Calculated properties

With DFT-r2SCAN, we obtain for MnGa₂Al₆ (P-62c) a formation energy from the elements of 0.05 eV per atom. With DFT-r2SCAN, we obtain for Y₂S₂Se (Immm) (with the lattice vectors of Bi₂S₂Se) (remark: doubtful) a directional harmonic mean hole mass ⟨1/mh*⟩⁻¹ of 0.791 m₀. Calculations on HfTi3Se8 (C2/m) (-0.75% biaxial strain in the (001) plane) with GFN1-xTB (tight binding) (remark: doubtful: it relaxed to a cell whose proportions differ from the given one's by over 8%) yield a cell volume per atom of 20.2 Å³/atom. Calculations on Ti₄W₅ (I4/mmm) with DFT-HSE06 yield a formation energy from the elements of 0.05 eV per atom.